Calculated properties

r2SCAN-D4//ωB97X-D3(BJ) gives the formation of the SiO⁺/Cl⁻ ion pair in electron collisions with free SiOCl molecules (remark: not checked against measurements) a 0 K thermochemical limit for the reaction of 9.99 eV.
ωB97M-V//ωB97X-D3(BJ) gives the gas-phase ion-pair formation e⁻ + NHCl → NCl⁺ + H⁻ + e⁻ (remark: not checked against measurements) a 0 K thermochemical limit for the reaction of 13.36 eV.
r2SCAN-D4//ωB97X-D3(BJ) predicts that the gas-phase dissociative electron attachment e⁻ + HfMe(OMe) → HfMe⁻ + OCH3 (remark: not checked against measurements) has a 0 K thermochemical limit for the reaction of 4.57 eV.
r2SCAN-D4//ωB97X-D3(BJ) gives the gas-phase dissociative ionization e⁻ + Mo(NtBu)Me2 → Mo(NtBu)Me⁺ + CH3 + 2 e⁻ (remark: not checked against measurements) a 0 K thermochemical limit for the reaction of 8.78 eV.
ωB97M-V//ωB97X-D3(BJ) gives the process C₂H₃(g) + e⁻ → CH₂C(g) + H⁺(g) + 2e⁻ (parent molecule: vinyl radical) (remark: not checked against measurements) a 0 K thermochemical limit for the reaction of 16.69 eV.
PBE0-D3(BJ)//ωB97X-D3(BJ) gives the gas-phase dissociative ionization e⁻ + Ti(OtBu)3 → Ti(OtBu)2 + OtBu⁺ (rearranged) + 2 e⁻ (remark: not checked against measurements) a 0 K thermochemical limit for the reaction of 10.52 eV.
r2SCAN-D4//ωB97X-D3(BJ) gives the gas-phase dissociative electron attachment e⁻ + HCOCl → HCO + Cl⁻ (remark: not checked against measurements) a 0 K thermochemical limit for the reaction of 0.01 eV.
B2GP-PLYP-D3(BJ)//ωB97X-D3(BJ) predicts that the gas-phase ion-pair formation e⁻ + GaMe2(CF3) → GaMe2⁺ + CF3⁻ + e⁻ (remark: not checked against measurements) has a 0 K thermochemical limit for the reaction of 7.47 eV.
PBE0-D3(BJ)//ωB97X-D3(BJ) predicts that the gas-phase ion-pair formation e⁻ + Hf(OMe)4(PH3) → Hf(OMe)4⁻ + PH3⁺ + e⁻ (remark: not checked against measurements) has a 0 K thermochemical limit for the reaction of 10.54 eV.
B2GP-PLYP-D3(BJ)//ωB97X-D3(BJ) predicts that the process GaH₂Br(g) + e⁻ → GaH₂(g) + Br⁺(g) + 2e⁻ (remark: not checked against measurements) has a 0 K thermochemical limit for the reaction of 15.65 eV.
PBE0-D3(BJ)//ωB97X-D3(BJ) predicts that the gas-phase dissociative ionization e⁻ + HfCl3Br → HfCl2Br⁺ + Cl + 2 e⁻ (remark: not checked against measurements) has a 0 K thermochemical limit for the reaction of 12.86 eV.
B2GP-PLYP-D3(BJ)//ωB97X-D3(BJ) gives the dipolar dissociation (DD) channel e⁻ + HNiPr₂ → [CH₃]⁻ + [CH₃CHNHCH(CH₃)₂]⁺ + e⁻ (gas phase) (parent molecule: diisopropylamine) (remark: not checked against measurements) a 0 K thermochemical limit for the reaction of 8.42 eV.
ωB97M-V//ωB97X-D3(BJ) predicts that the gas-phase dissociative ionization e⁻ + Co(SiCl3)(CO)4 → Co(CO)4⁺ + SiCl3 + 2 e⁻ (remark: not checked against measurements; the double hybrid and the other functionals disagree; a ground state's spin is unsure) has a 0 K thermochemical limit for the reaction of 9.57 eV.
B2GP-PLYP-D3(BJ)//ωB97X-D3(BJ) gives the gas-phase dissociative electron attachment e⁻ + Al(nBu)Cl2 → AlCl2⁻ + nBu (remark: not checked against measurements) a 0 K thermochemical limit for the reaction of 1.11 eV.
B2GP-PLYP-D3(BJ)//ωB97X-D3(BJ) predicts that the gas-phase dissociative electron attachment e⁻ + n-C5H12 → CH3CH2CHCH2CH3⁻ + H (parent molecule: pentane) (remark: not checked against measurements) has a 0 K thermochemical limit for the reaction of 4.20 eV.
PBE0-D3(BJ)//ωB97X-D3(BJ) gives the gas-phase dissociative electron attachment e⁻ + NMe2Pr → CH2NMe2⁻ + C2H5 (parent molecule: N,N-dimethylpropylamine) (remark: not checked against measurements) a 0 K thermochemical limit for the reaction of 3.65 eV.
r2SCAN-D4//ωB97X-D3(BJ) predicts that the gas-phase dissociative electron attachment e⁻ + ZnClI → ZnCl⁻ + I (remark: not checked against measurements) has a 0 K thermochemical limit for the reaction of 1.19 eV.
B2GP-PLYP-D3(BJ)//ωB97X-D3(BJ) gives the gas-phase electron-impact dissociative ionization e + ZrCl₄(OH₂) → ZrCl₄⁺ + H₂O + 2e (remark: not checked against measurements) a 0 K thermochemical limit for the reaction of 11.92 eV.
CCSD(T)//ωB97X-D3(BJ) predicts that the MoF₄Cl⁺ + Cl + 2e⁻ channel in electron ionization of gaseous MoF₄Cl₂ (remark: not checked against measurements; some of this molecule's thresholds have a large triples correction) has a 0 K thermochemical limit for the reaction of 11.55 eV.
r2SCAN-D4//ωB97X-D3(BJ) predicts that the polar dissociation of gaseous P(CF₃)₂ under electron impact (positive ion: rearranged P(CF₃)⁺, negative ion: CF₃⁻) (remark: not checked against measurements) has a 0 K thermochemical limit for the reaction of 9.24 eV.
PBE0-D3(BJ)//ωB97X-D3(BJ) gives the gas-phase dissociative electron attachment e⁻ + HfF2(NMe2)2 → HfF(NMe2)2⁻ + F (remark: not checked against measurements) a 0 K thermochemical limit for the reaction of 6.49 eV.
ωB97M-V//ωB97X-D3(BJ) predicts that the gas-phase dissociative electron attachment e⁻ + MoCp2(OMe)2 → MoCp(OMe)2 + Cp⁻ (remark: not checked against measurements) has a 0 K thermochemical limit for the reaction of 0.44 eV.
ωB97M-V//ωB97X-D3(BJ) gives the gas-phase dissociative electron attachment e⁻ + IrCl2Br2 → IrClBr2⁻ + Cl (remark: not checked against measurements; a ground state's spin is unsure) a 0 K thermochemical limit for the reaction of -1.37 eV.
ωB97M-V//ωB97X-D3(BJ) gives the gas-phase ion-pair formation e⁻ + RhCp(CO)(N2) → RhCp(CO)⁻ + N2⁺ + e⁻ (remark: not checked against measurements) a 0 K thermochemical limit for the reaction of 15.45 eV.